First-principles data

## ZrSi2N4 (R-3m, no. 166)
r²SCAN results
density: 4.28 g/cm3
cohesive energy of the solid: 6.07 eV per atom

## Cu4LiSb (F-43m, no. 216)
GGA-PBEsol results
shear modulus G: 60 GPa
E-modulus: 151 GPa

## AuCaSb(0001) (P63/mmc, no. 194), alternative termination
r²SCAN results
E_surf: 1.04 J/m2

## VSn3 (P42/mnm)
GGA-PBEsol results
net magnetic moment μ: 0.00 μ_B/atom

## B1 thorium monoantimonide
r²SCAN+rVV10 results
net magnetic moment μ: 0.00 μ_B/atom

## ScTa3C3 (Cmcm)
GGA-PBEsol results
net magnetic moment μ: 0.00 μ_B/atom

## tetragonal zinc fluoride
r²SCAN+rVV10 results
minimum eigenvalue of the hole effective-mass tensor: 2.55 m0
highest hole effective mass in any crystal direction: 3.77 m0
energy separation between the VBM and the opposite-spin valence band edge: 0.00 eV
vertical energy spacing from the valence band edge to the next band below: 0.40 eV

## CoSrGe3(100) (I4mm, no. 107), spin polarization neglected
r²SCAN results
E_surf: 0.92 J/m2

## Ga2SbSe2 (R-3m, no. 166)
r²SCAN+D4 results
E_f: -0.50 eV per atom

## RuScBa3AsO4(001) (P4/nmm, no. 129)
r²SCAN+rVV10 results
vacuum work function: 1.47 eV

## vanadyl molybdate (Pnma, no. 62)
r²SCAN results
bulk modulus K: 55 GPa

## AlNi2Se4 (P-3m1, no. 164)
r²SCAN+rVV10 results
E_f: -0.54 eV per atom

## ordered MgTe0.2Se0.8 (I4/mmm, no. 139)
r²SCAN results
r2SCAN-calculated ε_inf: 6.11

## CdTi3B5 (P-3m1, no. 164)
r²SCAN results
density: 5.53 g/cm3
ΔE vs. competing phases: 9 meV atom⁻¹
cohesive energy of the solid: 6.05 eV per atom
electronic DOS g(EF): 0.17 per eV per atom

## Th3Ca3F16 (P321, no. 150)
r²SCAN+rVV10 results
mean atomic volume: 13.4 Å^3/atom

## nickel chromate (Cmcm, no. 63)
r²SCAN+rVV10 results
density: 4.35 g/cm3
ΔE vs. competing phases: -89 meV atom⁻¹
cohesive energy of the solid: 5.03 eV per atom